At the r²SCAN+rVV10 level, the reaction AlMe2(OiPr) → C5H12AlO* + H* (by C-H scission; AlMe2(OiPr) = isopropoxodimethylaluminium) at a full inhibitor layer of acetic acid (bound by AcOH → C2H3O2* + ½ H2; 6.7 per nm²), less one molecule per cell, on bare Cu(111) (1.48 nm² cell) (remark: the inhibitors move aside, over an unknown barrier) shows a C–H distance between the reacting atoms in the transition state of 1.91 Å, a H–Cu distance between the reacting atoms in the transition state of 1.64 Å and a C–Cu distance between the reacting atoms in the transition state of 2.05 Å.
According to r²SCAN + one-dimensional multiphonon theory with HSE06 coupling, N on Si's site in diamond cubic Si (space group Fd-3m) (net spin 0 μB at charge +1 and 1 μB at charge 0) (remark: the carrier changes its orbital on the way; from an extrapolated curve; such values missed their lab check badly, and real capture can be far faster) has a hole-capture cross section of the 0 charge state at 300 K, direct multiphonon process of 4.6e-17 cm².
At the ωB97M-V//ωB97X-D3(BJ) level, the gas-phase dissociative electron attachment e⁻ + CuCl(vtms) → Cu(vtms)⁻ (as loosely held pieces) + Cl (vtms: vinyltrimethylsilane) (remark: not checked against measurements) shows a thermochemical threshold Eth(0 K) of 4.19 eV.
According to HSE06, Hf on Zn's site in ZnInGaO4 (space group R3m) has a d_min(Hf–O), q = +2 of 1.97 Å and a Hf off-site displacement, q = +2 of 0.06 Å.
At the B3LYP-D4/C-PCM with no outer waters level, [Ag(CN)2]⁻ in aqueous solution (linear, singlet, ligand bound by 2 C; ligand, in any protonation state: cyanide) shows a vibrational ZPE of 38.9 kJ/mol and a coordination number of Ag of 2.
According to r²SCAN+rVV10, SnCl4 adsorbed on methylated amorphous SiO2 (a model of SiOCH), with 2.8 Si-CH3 and 1.4 OH per nm² (1.45 nm² cell) (remark: not checked against measurements; one patch of a glass that a learned potential made; the slab may have a lower form) has an energy change on adsorption of the intact molecule (negative if bound) of -0.58 eV.
At the r2SCAN level, a nearest-neighbor N_C–O_i pair in 4H-SiC (4H polytype, charge -1, Cs symmetry, local vibrational mode: the 2nd highest of 2 found about its light atoms, mostly of atoms other than the defect's O and N, in a phonon gap) (remark: further local modes may be missing) shows a modal KE fraction (nearby C, maximum of 4 values) of 0.18, a fraction of the mode's kinetic energy on a Si atom 1.68 Å from the defect's O atom (larger fraction of 2 such atoms) of 0.10, a kinetic energy fraction of the mode localized on the smaller contributor of the 2 Si neighbors at 1.68 Å from the defect O of 0.09, a fraction of the mode's kinetic energy on a nearby C atom (2nd largest contribution among 4 such atoms) of 0.08, a fractional contribution of a nearby carbon atom to the kinetic energy of the mode (3rd highest of 4 such contributions) of 0.07 and a KE(defect N)/KE(mode) of 0.06.
At the r²SCAN-D4//ωB97X-D3(BJ) level, SH⁻ formation from gaseous YCl2(SH) by electron-induced ion-pair dissociation, leaving YCl2⁺ (remark: not checked against measurements) shows a thermochemical threshold Eth(0 K) of 8.32 eV.
At the HSE06 level, monoclinic (P21/c) HfO2 in which Zr takes 75% of the metal sites by successively filling neighbouring metal planes normal to the a axis of the polar structure (no external stress, supercell composition Zr24Hf8O64) (remark: not checked against measurements) shows a ⟨ε∞⟩ of 4.45.
At the one-shot HSE06 on r²SCAN+rVV10 orbitals and geometries level, an unsupported monoclinic θ-Al2O3(100) film (C2/m, 4 cation layers) (bare slab, Miller indices for a 11.8 × 2.9 × 5.6 Å cell) (remark: not checked against measurements) shows a surface formation energy (mean of both faces) of 0.67 J/m^2, an energy relative to the bulk α (corundum, R-3c) phase of 216.1 meV per cation and an energy of the crystal that it was cut from relative to the bulk α (corundum, R-3c) phase of 45.1 meV per cation.
At the transition-state theory on ωB97M-V//r²SCAN+rVV10 (no better than guessing on published processes) level, the initial uptake of tetrakis(dimethylamido)hafnium after the inhibitor (dimethylamino)trimethylsilane (100 Pa; a full layer wherever it stays) on Si0.5Ge0.5(100)-(2×1), with one H on each dimer atom versus amorphous HfO2 with 6.7 OH per nm² (10 Pa precursor partial pressure) (remark: r2SCAN+rVV10 missed its lab check on sticking probabilities; first steps on ideal surfaces, not a film's selectivity; one patch of a glass that a learned potential made; the limits are for a further step that takes 1 s or no time; this approach missed its lab check on selectivity; uptake on H-terminated SiGe may be too low; uptake on HfO2 is rough) shows a low end of the range for log10 of the rate of uptake on H-capped SiGe normalised to that on HfO2 at 150 °C of -1.1, a low end of the range for log10 of the rate of uptake on H-capped SiGe normalised to that on HfO2 at 250 °C of 0.1, a low end of the range for log10 of the rate of uptake on H-capped SiGe normalised to that on HfO2 at 350 °C of 0.8, an upper limit of log10(uptake rate on H-terminated SiGe / uptake rate on HfO2) at 150 °C of 11.9, an upper limit of log10(uptake rate on H-terminated SiGe / uptake rate on HfO2) at 250 °C of 11.0 and an upper limit of log10(uptake rate on H-terminated SiGe / uptake rate on HfO2) at 350 °C of 9.7.
At the scalar-relativistic ωB97M-V level, a pair of neutral H and Sc atoms in vacuum (lowest-energy spin-unrestricted solution found) (remark: unlike r2SCAN's) shows a Nα − Nβ at R = 0.3 Å of 0.00, a Nα − Nβ at R = 0.35 Å of 0.00 and a Nα − Nβ at R = 1.4 Å of 0.00.